ωB97X-D3(BJ) predicts that gaseous MoCl5(SMe2)⁻ (triplet, anion of: pentachloro(dimethyl sulfide)molybdenum) has a largest Cl-Mo-S angle of 177 degrees.

r2SCAN+rVV10 gives a substrate-free Hf<sub>0.5</sub>Zr<sub>0.5</sub>O<sub>2</sub> film with a thickness of 4 cation layers, cut parallel to the (100) plane of the polar Pca21 crystal (polar axis c, Hf and Zr in alternate planes, with 2 H2O taken up on each face per 26 Å² cell) (remark: not checked against measurements) a polar displacement in the film's middle as a share of the bulk's (along the bulk's direction) of 99 %, a polar displacement of the cations relative to the anions in the film's middle (in-plane magnitude) of 0.287 Å and a polar displacement of the cations relative to the anions in the film's middle (toward the positive face) of 0.006 Å.

r²SCAN predicts that H_i in a-In-Ga-Zn-O (In:Ga:Zn = 1:1:2) (remark: a learned potential made the glass; not checked against measurements; the RPA puts such levels lower in energy; some of its traps are shallow in r2SCAN, and may ionise in a larger cell) has a standard deviation over samples of the transition level (+1/-1, between each charge's most stable site) of 0.21 eV.

LC-ωPBE-D3(BJ)/SMD//B3LYP-D4 gives the Si-O bond-breaking step in the etching of borosilicate glass by aqueous HF + H<sub>3</sub>O⁺ (cluster model SiF<sub>3</sub>-OB(OH)<sub>2</sub>) (3 further explicit waters, etchant at 1 mol/L, its parts already together, an alternative to the lowest path found, associative path) (remark: this method missed its lab check) a Gibbs energy barrier at 25 °C (largest rise from the reactants or any minimum reached first) of 52.7 kJ/mol.

rev-vdW-DF2 predicts that the reaction IrO(Cp)* → Ir(Cp)* + O* on Ir(111) (remark: this method missed its lab check; the barrier may be far too high, as the path may not begin at the reactant's lowest pose) has an activation barrier from the adsorbed reactant of 0.60 eV.

rev-vdW-DF2//r2SCAN+rVV10 predicts that the etch step *Al + *OH + HF(g) + H2O(g) → *Al-F + H2O(g) + H2O(g) (HF turning OH into H2O, with H2O as the proton's relay) on OH/H<sub>2</sub>O-terminated AlN(0001) (3:1 ratio, all topmost Al sites occupied) (1.00 nm² cell) (remark: not checked against measurements; a lower path may exist; other bonds change too; the polar slab has an unscreened field; the surface is metastable, as it has a lower form) has an activation barrier (from an intermediate) of 0.74 eV, a transition-state energy (relative to the separated reactants) of -0.68 eV, a reverse barrier (from the adsorbed products) of 0.89 eV and an overall barrier (largest rise from any state to a later one, desorption included) of 1.18 eV.

harmonic transition-state theory on r2SCAN+rVV10//rev-vdW-DF2 gives AlH(CH<sub>3</sub>)<sub>2</sub>F dissociation into AlH(CH<sub>3</sub>)F and CH<sub>3</sub> on the Al-terminated (110) surface of γ-TiAl (remark: the same calculation in rev-vdW-DF2 missed its lab check on barriers; the slab's lower magnetic state isn't used; further bonds break past the saddle) a log10 of the forward rate constant in s⁻¹ (200 °C) of 10.4, a log10 of the forward rate constant in s⁻¹ (300 °C) of 10.5, a log10 of the forward rate constant in s⁻¹ (400 °C) of 10.6 and a log10 of the backward rate constant in s⁻¹ (300 °C, per site at unit coverages) of 9.5.

PBE0-D3(BJ) predicts that the gas-phase reaction RhF3 + SiH4 → RhHF2 + SiH3F (remark: not checked against measurements) has a reaction enthalpy at 298 K of -191.4 kJ/mol and a reaction entropy at 298 K and 1 bar of 9 J/(mol K).

RPBE//rev-vdW-DF2 predicts that the dissociation step *cyclo[CH(SiCl<sub>3</sub>)CHCHCHCH] → *C5H5 + *SiCl<sub>3</sub> on TiSi<sub>2</sub>(021) (C49 phase, Si-terminated, axes a < c < b) (remark: a much lower path may exist; DFT didn't follow the whole path; the reactant is unbound in this method, so this means little) has an activation barrier from the adsorbed reactant of 1.57 eV.

r2SCAN ΔSCF on r2SCAN+rVV10 geometries gives a C atom (in C5H5; bonded to H and 2 C, and to Ru of the surface; C-C 1.42 to 1.46 Å, C-surface Ru 2.40 Å; one of 2 alike) of the adsorbed product of the step RuCp2 → Ru(C5H5)* + C5H5* on O-precovered Ru(0001) (0.25 ML, hcp sites, 2×2) (coverage 0.99 per nm²) (remark: its lab check passed, but had no case like this; the product may have lower forms) a core-level C 1s binding energy (from the Fermi level, calibrated to one measured line) of 284.31 eV.

HSE gives a regular Si-Si bond with added O near the interface of Si4O5N2 on Si(001) (1.0 Å into the Si from interface 1) (remark: one site in one model; not checked against measurements) a passivation reaction energy (negative if exothermic) exchanging atoms with O2 molecules (Fermi level at mid-gap of Si) of -4.55 eV and a passivation reaction energy (negative if exothermic) from H2O, releasing H2 (Fermi level at mid-gap of Si) of -1.94 eV.

harmonic transition-state theory on r2SCAN+rVV10//rev-vdW-DF2 gives the reaction Rh(C2H5)F5* → Rh(C2H4)F5* + H* on Rh(111) (remark: the same calculation in rev-vdW-DF2 missed its lab check on barriers; the energy of spin polarization is rev-vdW-DF2's; the slab's lower magnetic state isn't used; further bonds break past the saddle) a log10 of the forward rate constant in s⁻¹ (200 °C) of 4.8, a log10 of the forward rate constant in s⁻¹ (300 °C) of 6.1, a log10 of the forward rate constant in s⁻¹ (400 °C) of 7.1 and a log10 of the backward rate constant in s⁻¹ (300 °C, per site at unit coverages) of 1.6.

r2SCAN+rVV10 gives H2 adsorbed on a full inhibitor layer of (dimethylamino)trimethylsilane (bound by SiMe3(NMe2) + H* → SiC3H9* + C2H7N; 2.8 per nm²) on non-crystalline SiO<sub>2</sub> with 4.1 surface OH groups per square nanometer (1.45 nm² cell) (remark: one patch of a glass that a learned potential made; the slab has a lower form) a change in the cell's dipole moment on adsorption (positive if its positive end points outward) of 0.00 e Å, a zero-point correction to the adsorption energy of 0.02 eV and a harmonic entropy of adsorption (250 °C, 1 bar) of -42 J/(mol K).

HISS + one-dimensional multiphonon theory with HSE06 coupling gives interstitial C in alpha-Al2O3 [R-3c] (net spin 0 μB at charge +4 and 1 μB at charge +3, in a metastable form at charge +4) (remark: the same atoms are lower as another defect; an unsure charge correction; the repulsion is overstated; such values missed their lab check badly, and real capture can be far faster) a direct multiphonon capture cross-section at 300 K (hole capture at charge +3) of 4.1e-23 cm².

r²SCAN gives N_O in amorphous In-Ga-Zn-O (In:Ga:Zn = 5:1:3) (at an O site originally bonded to Ga at 1.79 Å, Zn at 1.88 Å, In at 2.10 Å) (remark: a learned potential made the glass; not checked against measurements, and a related check on crystals missed; a single hole may be bound too weakly; one site in one model) an effective correlation energy U of 0.47 eV.

PBE0-D3(BJ)//ωB97X-D3(BJ) predicts that the gas-phase protolysis Zn(CH3)2 + HI → Zn(CH3)I + CH4 (remark: the same calculation in ωB97M-V missed its lab check on activation energies) has an activation enthalpy at 298 K (from separated reactants, singlet path) of 14.4 kJ/mol.

r2SCAN with HSE06 band edges + a polaron self-interaction correction predicts that hafnium-site zinc in hafnium silicate [I4<sub>1</sub>/amd, no. 141] (remark: a charge may not be stable) has a zero phonon line (electron capture at charge -1) of 5.66 eV, a relaxation energy (electron capture at charge -1) of 1.22 eV, a mean phonon energy (electron capture at charge -1) of 72 meV, a lower bound on the Huang Rhys factor (electron capture at charge -1) of 16.8, a classical barrier to nonradiative capture (electron capture at charge -1) of 4.05 eV and an emission width at 300 K (electron capture at charge -1) of 0.74 eV.

r2SCAN ΔSCF gives the O atom (of those within 4 Å) whose 1s level changes most at an O vacancy holding one H (charge +1) in amorphous In-Ga oxide (In:Ga = 1:5) (remark: not checked against measurements; a learned potential made the glass; some sites include a lasting rearrangement of the glass) a scatter (1σ) of the core-level O 1s binding-energy shift (over 6 sites) of 0.40 eV.

HSE06 on r2SCAN geometries predicts that the (10-10) IDB* in indium arsenide [P6<sub>3</sub>mc, no. 186] (repeated every 30 Å) (remark: not checked against measurements) has a calculated band gap without the fault of 0.387 eV.

r2SCAN+rVV10//rev-vdW-DF2 predicts that the reaction step from CoCl<sub>2</sub>* and BH<sub>2</sub>* to CoCl* and BH<sub>2</sub>Cl* on the Co(0001) facet (remark: the same calculation in rev-vdW-DF2 missed its lab check; the saddle is only one stage's, and another may be higher; DFT didn't follow the whole path) has an activation barrier from the separately adsorbed reactants of 0.34 eV.

r2SCAN-D4/SMD//B3LYP-D4 predicts that NH<sub>4</sub>⁺-assisted cleavage by F⁻ of the Ge–Si bond in a GeH<sub>2</sub>(SiH<sub>3</sub>)-SiH<sub>3</sub> cluster representing SiGe in water (3 further explicit waters, etchant at 1 mol/L, its parts already together, direct path with no adduct) (remark: this method missed its lab check; ωB97M-V's barriers for Ge and SiGe are far above those from measured etch rates) has a Gibbs energy barrier at 25 °C (largest rise from the reactants or any minimum reached first) of 176.2 kJ/mol and a log10 of the Eyring rate per bond in s⁻¹ (25 °C, 1 mol/L of preassociated etchant) of -18.1.

binary-encounter-Bethe (BEB) theory on Hartree-Fock orbitals with an ωB97M-V threshold gives gaseous ZrCl4(AsH3) (name: (arsine)tetrachlorozirconium) (remark: not checked against measurements; Hartree-Fock's electronic state may differ from DFT's) a total electron-impact ionization cross section at 12 eV of 0.238 Å², a total electron-impact ionization cross section at 15 eV of 2.08 Å², a total electron-impact ionization cross section at 20 eV of 7.43 Å², a total electron-impact ionization cross section at 30 eV of 14.1 Å², a total electron-impact ionization cross section at 50 eV of 19.3 Å² and a total electron-impact ionization cross section at 70 eV of 20.2 Å².

r2SCAN+rVV10 gives the etch step (*Si)3SiBr + HF(g) → (*Si)3SiF + HBr(g) (HF replacing Br) on Si(111) surface with each topmost Si atom bonded to one Br atom (1.15 nm² cell) a Si-F distance at the transition state (a bond that the reaction forms) of 1.90 Å, a Br-H distance at the transition state (a bond that the reaction forms) of 1.64 Å, a F-H distance at the transition state (a bond that the reaction breaks) of 1.17 Å, a Si-Br distance at the transition state (a bond that the reaction breaks) of 2.69 Å and a lower bound on the transition state's imaginary frequency of 433 cm-1.

harmonic transition-state theory on RPBE//rev-vdW-DF2 gives the Langmuir–Hinshelwood step acac(a) + N<sub>2</sub>H<sub>4</sub>(a) → Hacac(a) + NH<sub>2</sub>NH(a) over Mo(321) (Hacac: acetylacetone (enol), acac: acetylacetonate) a log10 of the forward rate constant in s⁻¹ (200 °C, per site at unit coverages) of 0.1, a log10 of the forward rate constant in s⁻¹ (300 °C, per site at unit coverages) of 2.3, a log10 of the forward rate constant in s⁻¹ (400 °C, per site at unit coverages) of 3.8 and a log10 of the backward rate constant in s⁻¹ (300 °C, per site at unit coverages) of 2.2.